When MnPS (P2₁/c, No. 14) is calculated with DFT (r2SCAN), the electronic DOS at the Fermi energy is 0.13 per eV per atom.
We ran DFT (r2SCAN) on B₄NiYb (Pbam, No. 55) and found that its electronic DOS at the Fermi energy is 0.34 per eV per atom.